r2SCAN + transition-state theory with a kT/h prefactor predicts that a regular Si-O bond near the interface of HfSiO4 on Si(001) (0.1 Å into the Si from interface 1, the upper (001) face of Si against HfSiO4, total charge 0, reaction: Si-O + HF → Si-F + H-O) (remark: one path at one site in one model; not checked against measurements) has a log10 of the zero-point-corrected forward rate per second (at 125 °C) of -8.1 and a log10 of the zero-point-corrected forward rate per second (at 400 °C) of 0.7. hybrid DFT (HSE06) gives V_O near the a-La2O3/a-HfO2 interface (within a-La2O3, 2.3 Å beyond interface 1, first shell of 4 La) (remark: one site in one model; the glass itself may hold the carrier; this method missed its lab check; includes rebonding) a vertical level above valence band of amorphous La2O3 (charge 0 to -1) of 4.91 eV, a relaxation energy after the vertical transition (charge 0 to -1) of 0.84 eV, a vertical level above valence band of amorphous La2O3 (charge -1 to 0) of 3.38 eV, a relaxation energy after the vertical transition (charge -1 to 0) of 0.69 eV and a mass-weighted displacement ΔQ between the charge states (0/-1) of 9.6 amu^½ Å.